First-principles data

When the gas-phase reaction SbMe2(nPr) → SbMe2 + nPr is calculated with CCSD(T)//PBE0-D3(BJ), the BDE_298 is 240.1 kJ mol⁻¹.
When the gas-phase reaction TeCl(OMe) → TeCl + OMe is calculated with r2SCAN-D4//PBE0-D3(BJ) (remark: not checked against measurements; spin-orbit coupling is treated only roughly), the BDE_298 is 201.5 kJ mol⁻¹.
When the gas-phase reaction Co(vtms)(CO)2(NO) → Co(CO)2(NO) + SiMe3(vinyl) (vtms: vinyltrimethylsilane) is calculated with PBE0-D3(BJ) (remark: this method missed its lab check; the functionals disagree widely), the BDE_298 is 112.4 kJ mol⁻¹ and the ΔS(298 K, 1 bar) for the reaction is 196 J/(mol K).
We ran PBE0-D3(BJ) on the gas-phase reaction HfCpF3 → HfCpF2 + F (remark: not checked against measurements) and found that its BDE_298 is 632.7 kJ mol⁻¹ and its ΔS(298 K, 1 bar) for the reaction is 167 J/(mol K).
When the gas-phase reaction Rh(hfac)(CO)2 → Rh(CO)2 + hfac (hfac: hexafluoroacetylacetonato) is calculated with ωB97M-V//PBE0-D3(BJ) (remark: not checked against measurements), the BDE_298 is 427.4 kJ mol⁻¹, the ΔG<sub>r</sub> at 298 K and 1 bar is 358 kJ mol⁻¹, the ΔG<sub>r</sub> at 500 K and 1 bar is 310 kJ mol⁻¹ and the ΔG<sub>r</sub> at 700 K and 1 bar is 261 kJ mol⁻¹.
We ran ωB97M(2)//PBE0-D3(BJ) on the gas-phase reaction GeMe3(acac) → GeMe2(acac) + Me (acac: acetylacetonato) and found that its BDE_298 is 248.4 kJ mol⁻¹.
We ran PBE0-D3(BJ) on the gas-phase reaction MoI2 → MoI + I and found that its BDE_298 is 246.8 kJ mol⁻¹ and its ΔS(298 K, 1 bar) for the reaction is 109 J/(mol K).
When the gas-phase reaction Ru(CO)3(tBu-dad) → Ru(CO)3 + tBu-dad (tBu-dad: 1,4-di-tert-butyl-1,4-diazabutadiene) is calculated with PBE0-D3(BJ) (remark: not checked against measurements), the BDE_298 is 267.0 kJ mol⁻¹ and the ΔS(298 K, 1 bar) for the reaction is 227 J/(mol K).